Within DFT (r2SCAN), Cs2SiS3 in C2/m is found to have a distance from cesium to the closest atom in its first coordination shell of 3.479 angstrom and a longest Cs–neighbour distance in the first coordination sphere of 3.949 angstrom.